Computed values

formula, space group, case, theory, remark, frequency at which the cumulative κ_L reaches 50% of its total [THz], MFP below which phonons contribute 50% of the lattice thermal conductivity [nm]
3C-SiC, -, "C-site Sb, q = +1, defect density 1×10²⁰ cm⁻³, RTA at 300 K, without phonon-carrier scattering", HSE06 (partly with r2SCAN force constants) + T-matrix and Boltzmann transport, the same calculation in r2SCAN missed its lab check on dopants that give free carriers; the defect's scattering is probably a little low; may not be converged in the phonon mesh, 2.6, 690
wurtzite GaN, P63mc, "interstitial Zn, charge +2, no free-carrier scattering, 1e20 defects/cm³, 300 K, relaxation-time approximation", PBEsol (partly with r2SCAN force constants) + T-matrix and Boltzmann transport, the same calculation in r2SCAN missed its lab check on dopants that give free carriers; the defect's scattering is probably a little low, 1.7, 1100
wurtzite AlN, P63mc, "vacancy on N's site, charge +1, no free-carrier scattering, 1e20 defects/cm³, 300 K, relaxation-time approximation", HSE06 (partly with r2SCAN force constants) + T-matrix and Boltzmann transport, the same calculation in r2SCAN missed its lab check on dopants that give free carriers; the defect's scattering is probably a little low; a lower structure may have been missed; this charge state may not be the stable one, 3.4, 600
zinc-blende GeSi, F-43m, "Mg on Ge's site, ordered model, neutral, 2 unpaired electrons, 1e20 defects/cm³, 300 K, relaxation-time approximation", r2SCAN + T-matrix and Boltzmann transport, "this method missed its lab check; leaves out scattering by the defect's spin or reorientation; the change in the bonds probably reaches beyond the atoms calculated; rough, as its electronic state depends on the k-points; the real, disordered material conducts heat much less well; sensitive to a small gap between the defect's levels", 1.5, 500